Simulation summary

r²SCAN on PBEsol geometries run on Cu (Fm-3m), randomly placed interstitial C atoms, 2.9 per 100 lattice sites finished: approximate Cu share of the projected DOS at the Fermi level = 97 %, approximate C share of the projected DOS at the Fermi level = 3 %
r²SCAN-D4/SMD//B3LYP-D4 run on the aqueous cleavage of the Si-O bond of SiF3-OAs(OH)2 (a cluster model of arsenic-doped oxide) by HF with H3O⁺, 3 further explicit waters, etchant at 1 mol/L, its parts already together, associative path (remark: this method missed its lab check) finished: Gibbs free energy of association of the separated reactants into the reactant complex at 25 °C = 18.6 kJ/mol, Gibbs free energy difference ΔG at 25 °C of transition state 1 (Si-F formation accompanied by H transfer) with respect to the sum of the isolated reactants = 27.9 kJ/mol, free energy of intermediate 1 (adduct) at 25 °C with respect to the separated reactants = 4.0 kJ/mol, TS2 free energy vs. free reactants (2 H transfers, 25 °C) = 11.2 kJ/mol, G_rel of intermediate 2 (adduct, 25 °C, reference: reactants at infinite separation) = 14.4 kJ/mol, Gibbs energy of the third activated complex (Si-O bond forming) minus the summed Gibbs energies of the individual reactants at 25 °C = 25.3 kJ/mol
optB88-vdW//r²SCAN+rVV10 run on bare Mo(110) surface, reaction Hf(MeCp)2Me(OMe) → Hf(MeCp)2Me* + OMe* (Hf(MeCp)2Me(OMe) = methoxo(methyl)bis(methylcyclopentadienyl)hafnium), supercell area of 1.12 nm² (remark: not checked against measurements; other bonds change too) finished: reaction energy to the adsorbed products relative to the separated reactants (annealed surface) = -2.46 eV
r²SCAN+rVV10 run on isolated H adatom on an unsupported GaSe monolayer (remark: the same atoms are lower as another defect; one charge is never the lowest in HSE06 (negative U); such values missed their lab check) finished: (+/0) thermodynamic transition level above the valence band edge = 1.53 eV, (+/0) thermodynamic transition level below the conduction band edge = 1.06 eV, (+1/0) charge transition level relative to the vacuum level = -4.55 eV, (0/-) thermodynamic transition level above the valence band edge = 1.60 eV, (0/-) thermodynamic transition level below the conduction band edge = 0.99 eV, (0/-1) charge transition level relative to the vacuum level = -4.48 eV
r²SCAN-D4//PBE0-D3(BJ) run on the gas-phase reaction Al(hfac)(CH3)2 → Al(CF2C(O)CHC(CF3)O)(CH3) + CH3F, hfac: hexafluoroacetylacetonate (remark: not checked against measurements) finished: heat of reaction, ΔH, at 298 K = 154.5 kJ/mol
optB88-vdW//r²SCAN+rVV10 run on a-HfO2 with a surface OH coverage of 6.7 per nm², tricarbonyl(trimethylenemethane)ruthenium adsorbed on a full inhibitor layer of 3-hexyne (bound by hexyne + H* → C6H11*; 2.5 per nm²), less one molecule per cell,, supercell area of 1.19 nm² (remark: not checked against measurements; one patch of a glass that a learned potential made) finished: adsorption energy of the intact molecule, negative when bound = -1.00 eV
PBEsol ΔSCF on r²SCAN+rVV10 geometries run on clean TiN(100), surface Ti atom (bonded to 5 N, and to N of the adsorbate; 0.1 Å below the adsorbate-free surface's top heavy atom) beside intact adsorbed NF3, coverage 0.86 × 10¹⁴ cm⁻² (remark: its lab check passed, but had no case like this; its calibration, in a metal, may not carry over; at best metastable, as a reacted form is lower) finished: EB(Ti 2p3/2) (EF = 0, calibrated to one experimental line) = 454.73 eV
PBE0-D3(BJ)//ωB97X-D3(BJ) run on gas-phase dissociative electron attachment e⁻ + GeMe3(OiPr) → GeMe3⁻ + OiPr (remark: not checked against measurements) finished: reaction threshold energy from thermochemistry at 0 K = 2.77 eV